{"compound": "MgCp2 adsorbed on bare amorphous InGaZnO4", "system": "coverage 0.86 per nm², intact", "method": "ωB97M-V//r2SCAN+rVV10", "remark": "not checked against measurements; partly dissociated, with a bond stretched by over 18%; one small patch, and a learned potential made the glass; at best metastable, as a reacted form is lower in r2SCAN+rVV10", "adsorption energy E_ads (negative = exothermic) [eV]": -2.70}
{"compound": "N(CH3)3/W(110)", "method": "optB88-vdW//rev-vdW-DF2", "remark": "the same calculation in rev-vdW-DF2 missed its lab check", "E_ads (negative if bound) [eV]": -1.28, "energy of formation from CH4(g), NH3(g) and H2(g) [eV]": 1.33}
{"compound": "SnEt4 adsorbed on α-cristobalite SiO2(101) with 4.9 single silanols per nm²", "system": "adsorbed as the whole molecule, 0.61 per square nanometre", "method": "rev-vdW-DF2//r2SCAN+rVV10", "remark": "the same calculation in r2SCAN+rVV10 missed its lab check", "adsorption energy E_ads (negative = exothermic) [eV]": -0.57}
{"compound": "HCl on the Si(100)-(2×1):Cl surface, one Cl on every dimer atom", "system": "adsorbed as the whole molecule, 0.85 per square nanometre", "method": "RPA@PBEsol//r2SCAN+rVV10", "remark": "not checked against measurements", "adsorption energy E_ads (negative = exothermic) [eV]": -0.11}
{"compound": "cod adsorbed on Al/Ir-terminated IrAl(110)", "system": "cod: 1,5-cyclooctadiene", "method": "rev-vdW-DF2", "remark": "this method missed its lab check", "E_ads (negative if bound) [eV]": -1.85, "E_form using CH4 gas and H2 gas as references [eV]": 6.33}
{"compound": "atomic H adsorbed on hydroxylated monoclinic ZrO2(-111), with 2.3 terminal OH, 2.3 bridging OH and 2.3 H2O per nm²", "system": "adsorbate surface density 0.75 × 10¹⁸ m⁻²", "method": "r2SCAN+rVV10", "remark": "not checked against measurements", "adsorption energy E_ads (negative = exothermic) [eV]": -0.88, "E(adsorbate/surface) − E(surface) − ½E(H2) [eV]": 1.45}
{"compound": "adsorbed MoI4 on Si-terminated Mo5Si3(110)", "method": "RPBE//rev-vdW-DF2", "remark": "the same calculation in rev-vdW-DF2 missed its lab check; some starts fell apart, so it may be short-lived", "E_ads (negative if bound) [eV]": -1.73, "reaction energy of formation from solid molybdenum, gaseous HI and gaseous H2 [eV]": -2.86}
{"compound": "Cl-precovered Rh(111) (6.0 Cl per nm²) with adsorbed N2H4", "system": "in-plane cell area 1.01 nm²", "method": "optB88-vdW//rev-vdW-DF2", "remark": "the same calculation in rev-vdW-DF2 missed its lab check on clean surfaces", "E_ads (negative if bound) [eV]": -1.83, "ΔΔE_ads vs. clean surface (positive = weaker binding) [eV]": -0.31}
{"compound": "hydroxylated anatase TiO2(001) (4.7 terminal OH per nm²) with adsorbed WCl5", "system": "adsorbed as the whole molecule, 0.78 per square nanometre", "method": "r2SCAN+rVV10", "remark": "not checked against measurements; the real surface's reconstruction is left out; a bond of the surface opens", "adsorption energy E_ads (negative = exothermic) [eV]": -2.02}
{"compound": "NO adsorbed on bare Ni(111)", "system": "coverage 1.20 per nm², intact", "method": "r2SCAN+rVV10", "remark": "this method missed its lab check", "adsorption energy E_ads (negative = exothermic) [eV]": -2.55}
{"compound": "BuPO3H2 adsorbed on 4H-SiC(0001), with one OH on each top Si atom", "system": "adsorbed as the whole molecule, 0.56 per square nanometre", "method": "r2SCAN+rVV10", "remark": "not checked against measurements; an idealized termination", "adsorption energy E_ads (negative = exothermic) [eV]": -1.08}
{"compound": "Zr(NMe2)4 adsorbed on fluorinated monoclinic HfO2(001), with 7.6 bridging F per nm²", "system": "adsorbed as the whole molecule, 0.95 per square nanometre", "method": "rev-vdW-DF2//r2SCAN+rVV10", "remark": "not checked against measurements; one of several forms of this termination; the surface is metastable, as it has a lower form", "adsorption energy E_ads (negative = exothermic) [eV]": -2.88}
{"compound": "CH3F adsorbed on Si-terminated hexagonal MoSi2(10-11)", "method": "RPBE//rev-vdW-DF2", "remark": "the same calculation in rev-vdW-DF2 missed its lab check", "E_ads (negative if bound) [eV]": 0.08, "energy of formation from CH4(g), HF(g) and H2(g) [eV]": 1.28}
{"compound": "H2 on the γ-TiAl(110) surface terminated by Al", "method": "optB88-vdW//rev-vdW-DF2", "remark": "the same calculation in rev-vdW-DF2 missed its lab check", "E_ads (negative if bound) [eV]": -0.06}
{"compound": "Al(CH3)3 on H-capped Ge(111) (one H per top Ge)", "system": "adsorbed as the whole molecule, 0.80 per square nanometre", "method": "r2SCAN+rVV10", "remark": "not checked against measurements; counts from the monomer, though the vapour can be largely dimers", "adsorption energy E_ads (negative = exothermic) [eV]": -0.45}
{"compound": "WCl5 adsorbed on hydroxylated rutile SnO2(110), with 4.7 terminal OH and 4.7 bridging OH per nm²", "system": "adsorbed as the whole molecule, 0.78 per square nanometre", "method": "RPBE-D3//r2SCAN+rVV10", "remark": "not checked against measurements; the gap nearly closes, so it's sensitive to the cell and method; depends on the slab's thickness; a bond of the surface opens", "adsorption energy E_ads (negative = exothermic) [eV]": -2.09}
{"compound": "MgCp2 adsorbed on bare β-Ga2O3(010)", "system": "coverage 0.73 per nm², intact", "method": "HSE06-D3//r2SCAN+rVV10", "remark": "not checked against measurements; partly dissociated, with a bond stretched by over 18%; the surface is metastable, as it has a lower form", "adsorption energy E_ads (negative = exothermic) [eV]": -3.37}
{"compound": "F-precovered Mo(110) (10.7 F per nm²) with adsorbed N2H4", "system": "in-plane cell area 1.12 nm²", "method": "optB88-vdW//rev-vdW-DF2", "remark": "the same calculation in rev-vdW-DF2 missed its lab check on clean surfaces; the layer has a lower arrangement that the search missed", "E_ads (negative if bound) [eV]": -2.18, "ΔΔE_ads vs. clean surface (positive = weaker binding) [eV]": -0.47}
{"compound": "CO adsorbed on Ru/Si-terminated CsCl-type RuSi(110)", "method": "rev-vdW-DF2", "remark": "this method missed its lab check", "E_ads (negative if bound) [eV]": -1.77, "energy of formation from CH4(g), H2O(g) and H2(g) [eV]": 0.98}
{"compound": "InMe3 adsorbed on bare bixbyite In2O3(111)", "system": "adsorbed as the whole molecule, 0.56 per square nanometre", "method": "HSE06-D3//r2SCAN+rVV10", "remark": "not checked against measurements; at best metastable, as a reacted form is lower in r2SCAN+rVV10", "adsorption energy E_ads (negative = exothermic) [eV]": -1.63}
{"compound": "H2O adsorbed on (110)-oriented, Al/Ni-terminated NiAl after prior adsorption of 10.7 O atoms per nm²", "system": "in-plane cell area 0.94 nm²", "method": "r2SCAN+rVV10//rev-vdW-DF2", "remark": "the same calculation in rev-vdW-DF2 missed its lab check on clean surfaces; the surface itself rearranges", "E_ads (negative if bound) [eV]": -1.35, "ΔΔE_ads vs. clean surface (positive = weaker binding) [eV]": -0.71}
{"compound": "MoOCl4 adsorbed on bare Cu2O(111)", "system": "coverage 0.81 per nm², intact", "method": "rev-vdW-DF2//r2SCAN+rVV10", "remark": "not checked against measurements; partly dissociated, with a bond stretched by over 18%; the gap nearly closes, so it's sensitive to the cell and method; distant slab atoms move, so it may depend on the cell's size; the surface is metastable, as it has a lower form; at best metastable, as a reacted form is lower in r2SCAN+rVV10", "adsorption energy E_ads (negative = exothermic) [eV]": -3.04}
{"compound": "GaMe3 adsorbed on GaN(0001), with OH on three in four of the top Ga atoms and H2O on the rest", "system": "adsorbed as the whole molecule, 0.95 per square nanometre", "method": "r2SCAN+rVV10", "remark": "not checked against measurements; the slab has an unscreened polarization field; the surface is metastable, as it has a lower form; a bond of the surface opens", "adsorption energy E_ads (negative = exothermic) [eV]": -0.87}
{"compound": "adsorbed RuF5 on Al-terminated RuAl(100)", "method": "rev-vdW-DF2", "remark": "this method missed its lab check", "E_ads (negative if bound) [eV]": -8.92, "reaction energy of formation from solid ruthenium, gaseous HF and gaseous H2 [eV]": -4.53}
{"compound": "SiI3CH3* on Si-terminated t-WSi2(112)", "method": "r2SCAN+rVV10//rev-vdW-DF2", "remark": "the same calculation in rev-vdW-DF2 missed its lab check", "E_ads (negative if bound) [eV]": -0.80, "reaction energy of formation from gaseous CH4, SiH4, HI and H2 [eV]": -2.83}
{"compound": "EtCpH adsorbed on Ni-terminated δ-Ni2Si(100) (axes b < a < c)", "system": "EtCpH: 1-ethylcyclopentadiene", "method": "RPBE//rev-vdW-DF2", "remark": "the same calculation in rev-vdW-DF2 missed its lab check", "E_ads (negative if bound) [eV]": -0.75, "E_form using CH4 gas and H2 gas as references [eV]": 7.20}
{"compound": "Ta(NtBu)(NEt2)3 adsorbed on bare NiSi(010), in the setting Pnma, whose b is the shortest axis", "system": "coverage 0.44 per nm², intact", "method": "r2SCAN+rVV10", "remark": "not checked against measurements; the thin slab distorts; the surface is metastable, as it has a lower form", "adsorption energy E_ads (negative = exothermic) [eV]": -2.27}
{"compound": "bis(1-dimethylamino-2-methyl-2-propoxo)nickel adsorbed on hydroxylated α-Al2O3(0001), with 15.3 bridging OH per nm²", "system": "adsorbed as the whole molecule, 0.73 per square nanometre", "method": "rev-vdW-DF2//r2SCAN+rVV10", "remark": "not checked against measurements", "adsorption energy E_ads (negative = exothermic) [eV]": -1.08}
{"compound": "Si(NMe2)4 adsorbed on bare Cu(111)", "system": "adsorbed as the whole molecule, 1.14 per square nanometre", "method": "r2SCAN+rVV10", "remark": "this method missed its lab check", "adsorption energy E_ads (negative = exothermic) [eV]": -1.03}
{"compound": "AlMe3 adsorbed on TiN(111), with a full layer of NH in the places of the next N", "system": "adsorbed as the whole molecule, 1.08 per square nanometre", "method": "r2SCAN+rVV10", "remark": "not checked against measurements; an idealized termination; counts from the monomer, though the vapour can be largely dimers", "adsorption energy E_ads (negative = exothermic) [eV]": -1.00}
{"compound": "SiH3F/Ir(211)", "method": "rev-vdW-DF2", "remark": "this method missed its lab check; some starts fell apart, so it may be short-lived", "E_ads (negative if bound) [eV]": -0.33, "energy of formation from HF(g), SiH4(g) and H2(g) [eV]": -1.43}
{"compound": "atomic I adsorbed on Sc/Si-terminated ScSi(010) (axes c < a < b)", "method": "rev-vdW-DF2", "remark": "this method missed its lab check; the program warned about an electronic state", "E_ads (negative if bound) [eV]": -3.85, "E_form using HI gas and H2 gas as references [eV]": -2.72}